{"compound": "Hg₄PbSe₄Te", "space_group": "I4̄m2", "system": "keeping the CdHg₄Se₄Te lattice", "method": "evGW0@r²SCAN", "theoretical bandgap [eV]": 0.41}
{"compound": "Ta₂V₃ intermetallic", "space_group": "Fmmm", "system": "at p = 12 GPa", "method": "DFT (r2SCAN)", "theoretical bandgap [eV]": 0.00}
{"compound": "Al₂InPAs₂", "space_group": "P3m1", "system": "uniaxially strained by +2% along [0001]", "method": "TASK", "theoretical bandgap [eV]": 1.77}
{"compound": "Ga₄HgP₄Se", "space_group": "R3m", "system": "+1.5% biaxial strain parallel to (0001)", "method": "optB86b-vdW", "theoretical bandgap [eV]": 0.62}
{"compound": "RbPN₂", "space_group": "Fd3̄m", "method": "MN12-SX", "theoretical bandgap [eV]": 4.55}
{"compound": "Al₃Ga₃P₂Sb₄", "space_group": "P3m1", "system": "keeping the Ga₃Al₃P₂As₄ lattice", "method": "optPBE-vdW", "theoretical bandgap [eV]": 0.00}
{"compound": "MgO", "space_group": "Fm-3m", "system": "+2% uniaxial strain along [001]", "method": "GW (G0W0 from HSE06)", "theoretical bandgap [eV]": 8.01, "experiment": "unstrained MgO (rock-salt, Fm-3m): band gap = 7.8 eV (approximate)"}
{"compound": "WRuAg₂ intermetallic", "space_group": "Cmcm", "method": "sX-LDA", "theoretical bandgap [eV]": 0.00}
{"compound": "AlZnAsSe", "space_group": "R3m", "system": "-1% biaxial strain parallel to (0001)", "method": "B3LYP", "theoretical bandgap [eV]": 2.82}
{"compound": "antimony triselenide (Sb₂Se₃)", "space_group": "P1̄", "method": "DSH", "theoretical bandgap [eV]": 1.65, "experiment": "Sb2Se3 (phase not stated): band gap = 1.2 eV (direct, approximate)"}
{"compound": "YScSn intermetallic", "space_group": "P4/nmm", "method": "hybrid DFT (HSE06)", "theoretical bandgap [eV]": 0.00}
{"compound": "bismuth monotelluride (BiTe)", "space_group": "Fm3̄m", "method": "r²SCAN+SOC", "theoretical bandgap [eV]": 0.00}